Computed values

When the (10-11) face of hexagonal La3MnAlS7 (P63) is calculated with r2SCAN, the surface energy per unit area is 0.78 J m⁻².
When trigonal Ba4Ta2O9 (P321) is calculated with r2SCAN, the calculated band-gap energy is 4.61 eV.
We ran r2SCAN+DMFT at 600 K with a fixed double counting on hexagonal ScMn6Ge6 (P6/mmm) (double counting: fixed, kelvin: 600) and found that its percentage of magnetic-ion-derived states at the poorer edge of the DMFT gap E_g, reported as 0 if E_g is zero or set by a wide band is 0.00 %.
When monoclinic BiP9 (P21/m) is calculated with HSE06, the net spin moment is 0.00 μB/atom.
When triclinic Cu16SiB15PSe31 (P1) is calculated with r2SCANh, the theoretical density is 5.62 g/cm3.
We ran r2SCAN on orthorhombic LuY4Co4Al3 (Pmc21) and found that its V/N is 19.4 A^3/atom.
We ran r2SCAN, against HSE06's band edges on the Cu_i defect in monoclinic Y2MgSiO6 (P21/c) and found that its donor ionization energy is 1.53 eV, its acceptor ionisation energy (E_A − E_V) is 5.85 eV and its deepest defect level measured from the nearest band edge is 1.92 eV.
We ran r2SCAN on orthorhombic CaEu2Ag2 (Cmmm) and found that its V/N is 32.0 A^3/atom.
We ran the study of adsorption in HSE06 (starting from r2SCAN's structures) on the (001) face of monoclinic Sc9Hf11C4N16 (C2/m) and found that its DFT-HSE06 adsorption energy of atomic hydrogen is 0.35 eV.
When CsTi2W7Si18N36 (P-6m2) is calculated with r2SCAN, the theoretical density is 4.92 g/cm3, the energy relative to competing phases is 33 meV atom⁻¹, the E_coh is 6.17 eV/atom and the DOS at E_F is 0.13 per eV per atom.
We ran r2SCAN on the (100) face of tetragonal HfRuIrIn (P42/mmc) and found that its surface energy per unit area is 2.14 J m⁻².
When the (11-1) face of triclinic InAs3O9 (P-1) is calculated with r2SCAN, the surface energy per unit area is 0.67 J m⁻².
We ran r2SCAN on tetragonal Ti3WGe4Sb2Te2 (P4mm) and found that its modulus of rigidity (G) is 74 GPa and its Young's modulus is 182 GPa.
When triclinic Na21Sr2O(CN2)11(NH2) (P1) is calculated with r2SCAN+rVV10, the formation energy per atom is -0.67 eV/atom.
When triclinic Rb7LiHf22Te48 (P1) is calculated with r2SCAN+rVV10, the modulus of rigidity (G) is 17 GPa and the Young's modulus is 41 GPa.
When the (001) face of monoclinic MgTi2B6 (C2/m) (slab: large) is calculated with BEEF-vdW, on RPBE's structures, the Cl adsorption energy (BEEF-vdW) is -2.30 eV, the OH adsorption energy (BEEF-vdW) is -2.22 eV and the difference in adsorption energies (Cl minus OH) at the BEEF-vdW level is -0.08 eV.
We ran r2SCAN+rVV10 on Mg4Zn4As2Te3Se2 (R3m) and found that its K_0 is 46 GPa.
We ran r2SCAN on rhombohedral Nd3Pt2 (R-3) and found that its V/N is 26.5 A^3/atom.
We ran r2SCAN+U+rVV10 on trigonal Ni4TiGeRe4Te2O28 (P312) and found that its K_0 is 64 GPa.
When β-KrF2 is calculated with r2SCAN+rVV10, the formation energy per atom is -0.14 eV/atom. Measurements on KrF2 (solid) find a formation enthalpy of 18.8 kJ/mol, or 0.0649 eV/atom (298 K).
When KTaW2Si6N12 (P-62m) is calculated with r2SCAN, the V/N is 12.0 A^3/atom.
We ran r2SCAN+rVV10 on cubic Ni9As8 (Fm-3m) and found that its formation energy per atom is -0.24 eV/atom.
When monoclinic HfInB (C2/m) is calculated with r2SCAN+rVV10, the theoretical density is 10.50 g/cm3, the E_coh is 5.82 eV/atom and the DOS at E_F is 0.429 per eV per atom.
We ran r2SCAN on the (101) face of tetragonal Ho2Pt (I4/mcm) and found that its vacuum work function is 3.19 eV.
We ran r2SCAN on orthorhombic LiNb8O9 (Pmmm) and found that its theoretical density is 6.72 g/cm3, its E_coh is 6.57 eV/atom and its DOS at E_F is 0.266 per eV per atom.
We ran r2SCAN on rhombohedral NaTi2TaC2O2 (R-3m) and found that its formation energy per atom is -1.83 eV/atom.
When Ba4CaO5 (R-3m) is calculated with r2SCAN+rVV10, the modulus of rigidity (G) is 37 GPa and the Young's modulus is 97 GPa.
We ran HSE06 on cubic Li3SbTe3 (P213) and found that its calculated smallest direct gap is 1.83 eV and its calculated E_g (with SOC) is 1.64 eV.
We ran r2SCAN on the (111) face of cubic FeNi6Si (Fm-3m) and found that its surface energy per unit area is 2.11 J m⁻².
We ran r2SCAN+rVV10 on the (102) face of tetragonal AgBe2AlTe4 (I-42m) and found that its VBM depth below vacuum is 5.39 eV.
We ran r2SCAN+U on Ni4PtO6 (Fddd) and found that its modulus of rigidity (G) is 80 GPa and its Young's modulus is 209 GPa.
When hexagonal LaNi2Ir3 (P6/mmm) is calculated with r2SCAN, the rms electron velocity at the Fermi level is 4.18 10⁵ m/s, the plasma frequency ω_p along a is 4.83 eV, the Drude plasma frequency for E ∥ b is 4.83 eV and the ω_p (E ∥ c) is 4.27 eV.